DFT results

| formula | space group | theory | result |
|---|---|---|---|
| orthorhombic Au1 Hf1 N1 Zr1 | Cmcm, no. 63 | DFT-r2SCAN | hafnium 5d density of states at the Fermi energy per eV per hafnium atom 0.40; zirconium 4d density of states at the Fermi energy per eV per zirconium atom 0.30; gold 5d density of states at the Fermi energy per eV per gold atom 0.047; nitrogen 2p density of states at the Fermi energy per eV per nitrogen atom 0.044 |
| hexagonal Ga3 Ir1 La8 | P6_3mc, no. 186 | DFT-r2SCAN | lanthanum 5d density of states at the Fermi energy per eV per lanthanum atom 0.53; lanthanum 4f density of states at the Fermi energy per eV per lanthanum atom 0.068; iridium 5d density of states at the Fermi energy per eV per iridium atom 0.14; gallium 4s density of states at the Fermi energy per eV per gallium atom 0.010; gallium 4p density of states at the Fermi energy per eV per gallium atom 0.28 |
| hexagonal Au1 Zn1 Zr1 | P6_3/mmc, no. 194 | DFT-r2SCAN | zirconium 4d density of states at the Fermi energy per eV per zirconium atom 0.86; gold 5d density of states at the Fermi energy per eV per gold atom 0.078; zinc 3d density of states at the Fermi energy per eV per zinc atom 0.010 |
| monoclinic Eu1 Ge1 K1 S4 | P2_1, no. 4 | r2SCAN+rVV10 | europium 5d density of states at the Fermi energy per eV per europium atom 0.043; europium 4f density of states at the Fermi energy per eV per europium atom 1.35; germanium 4s density of states at the Fermi energy per eV per germanium atom 0.002; germanium 4p density of states at the Fermi energy per eV per germanium atom 0.006; sulfur 3p density of states at the Fermi energy per eV per sulfur atom 0.23 |